First-principles data

* TiRuFeGe (F-43m): SCAN+rVV10 (remark: doubtful) mean electron effective mass 1.40 electron masses
* rhombohedral C6H18Cr2N12 (R-3, no. 148), under an applied pressure of 1 GPa: r2SCAN+rVV10 mean electron effective mass 3.32 electron masses
* monoclinic WSrO4 (P2/c, no. 13), ε_[001] = +1.5%, uniaxial: DFT-PBEsol (remark: doubtful) mean electron effective mass 2.46 electron masses
* triclinic C48H20I4 (P-1, no. 2): DFT (LDA) (remark: doubtful) mean electron effective mass 3.03 electron masses